HfSnO$_{4}$ (Cmmm, orthorhombic)
functional: GGA-PBEsol
cell volume per atom: 12.3 Å^3/atom

ordered W$_{0.75}$Mo$_{0.25}$STe$_{0.25}$Se$_{0.75}$ (Pm, monoclinic)
functional: rev-vdW-DF2
heat of formation: -0.70 eV atom⁻¹

ordered Sn$_{0.5}$Ge$_{0.25}$Si$_{0.25}$ (R3m, rhombohedral), (11$\bar{2}$0) face, 4.3 Å film, hydrogen-capped
functional: GGA-PBEsol
ionisation energy: 4.94 eV

Sc$_{2}$S$_{3}$ (C2/m, monoclinic)
functional: PET-OMat-S (machine-learned potential)
heat of formation: -1.92 eV atom⁻¹
expt.: Sc2S3 (Fddd): formation enthalpy = -1171.5 kJ/mol (298 K)

marcasite CrSb$_{2}$, (010) face, 10.3 Å film
functional: r²SCAN
remark: not the ground state
magnetic moment per atom: 1.12 Bohr magnetons per atom

ZnBi2Te4 (R-3m), sheet, 2 layers
functional: HSE
theoretical E$_{g}$: 0.68 eV

TiMo$_{3}$N$_{4}$ (P$\bar{6}$m2, hexagonal), neutral Mo-site vacancy (V$_\text{Mo}$) (site 2 of 2), 32-atom cell
functional: GGA-PBE
mean outward relaxation of the nearest neighbours around the defect: 0.041 Å
max. displacement of host atoms: 0.140 Å

Hf$_{3}$Ti$_{3}$O (Cm, monoclinic), substitutional Zr impurity at the Hf site (Zr$_\text{Hf}$) (site 2 of 2), 16.7% Zr
functional: GGA-PBEsol
DOS near E$_{F}$ (about ±0.4 eV): 0.884 states/eV per atom

ordered In$_{0.5}$Al$_{0.25}$Ga$_{0.25}$Sb (I$\bar{4}$, tetragonal)
functional: PET-OMAD-S (machine-learned potential)
polycrystalline longitudinal elastic wave velocity v$_{l}$: 3.756 km/s
polycrystalline shear wave velocity: 2.052 km/s
elastic Debye temperature θ$_{D}$: 215.6 K

LiBiCl$_{4}$ (C2/m, monoclinic), freestanding sheet, 1 layer
functional: PBE+D3(BJ)
ionisation energy: 7.46 eV

IrAl$_{3}$ (C2/m, monoclinic), (010) face, 7.3 Å film
functional: GGA-PBEsol
DOS near E$_{F}$ (about ±0.2 eV): 0.431 states/eV per atom

Ag2Al5 (R-3m)
functional: SevenNet-0 (machine-learned potential)
modulus of rigidity (Hill average): 21.18 GPa
aggregate Young's modulus Y (VRH): 58.73 GPa
C11: 109.1 GPa
C12: 68.39 GPa
C13: 74.08 GPa
C33: 126.4 GPa

ScSbSeTe$_{2}$ (R3m, rhombohedral), freestanding sheet, 1 layer
functional: DFT-LDA
remark: doubtful
ionisation energy: 4.50 eV

ordered GaSe$_{0.75}$S$_{0.25}$ (Cm, monoclinic)
functional: GLLB-SC
hole effective mass m$_{h}$* harmonically averaged over directions: 0.396 m₀

ZnCu2O3 (Pmmn)
functional: optB88-vdW
theoretical E$_{g}$: 0.00 eV

WTi3N4 (P-3m1), neutral N vacancy (next to 6 Ti), 32-atom cell
functional: GGA-PBE
DOS near E$_{F}$ (about ±0.4 eV): 0.458 states/eV per atom

ordered CdSe$_{0.5}$Te$_{0.5}$ (P3m1, trigonal), (11$\bar{2}$0) face, 6.7 Å film
functional: DFT-LDA
ionisation energy: 5.73 eV

Ti$_{2}$HfCN$_{2}$ (Immm, orthorhombic)
functional: GGA-PBEsol
DOS near E$_{F}$ (about ±0.2 eV): 0.327 states/eV per atom

ordered GaP$_{0.5}$As$_{0.5}$ (P3m1, trigonal), neutral P-site vacancy (V$_\text{P}$), 36-atom cell
functional: GGA-PBE
mean outward relaxation of the nearest neighbours around the defect: -0.191 Å
max. displacement of host atoms: 0.628 Å

LaNi$_{2}$As$_{2}$ (I4/mmm, tetragonal), (101) face, 11.4 Å film
functional: GGA-PBEsol
theoretical E$_{g}$: 0.00 eV

half-Heusler LiZnSb
functional: HSE06@PBE
theoretical E$_{g}$: 1.38 eV

(11-20)-oriented GaVC2 surface (R3m), film thickness 9.9 Å
functional: DFT-LDA
ionisation energy: 4.71 eV

CoNiB$_{2}$ (P2$_{1}$/m, monoclinic), (100) face, 11.1 Å film
functional: DFT-LDA
workfunction: 5.41 eV

tetragonal MgF$_{2}$, (100) face, 6.9 Å film
functional: HSE06@PBE
electron affinity χ: 2.62 eV